Calculated properties

crystal & symmetry & functional & result \\
\hline
PdSbO4 & P2/c & r2SCAN & shortest Sb–O distance 1.97 angstrom; shortest Pd–O distance 2.00 angstrom \\
Ce5YN6 & C2/m & r2SCAN & PDOS(E_F) of cerium 5d orbitals per eV per atom of Ce 0.30; PDOS(E_F) of cerium 4f orbitals per eV per atom of Ce 1.69; PDOS(E_F) of yttrium 4d orbitals per eV per atom of Y 0.24; PDOS(E_F) of nitrogen 2p orbitals per eV per atom of N 0.031 \\